Formula	Symmetry	System	Theory	Remark	Result
InAl3P4	P-43m	Ni on In's site, an ordered alloy	r²SCAN	-	Bader charge of the Ni atom (defect charge 0) 0.48 e; Bader charge of the Ni atom (defect charge -1) 0.47 e; Bader charge of the Ni atom (defect charge -2) 0.30 e
tetragonal BaTiO3	P4mm, #99	nickel on the titanium site	r²SCAN	the perfect host is probably unstable at 0 K; this charge state isn't settled	Bader charge of the Ni atom (defect charge +2) 1.53 e